An In atom occupying a Si lattice site (InSi) in orthorhombic Mo4C3Si (#25) (1 in 4) was studied in PBEsol, where its energy of substitution equals 4.54 eV.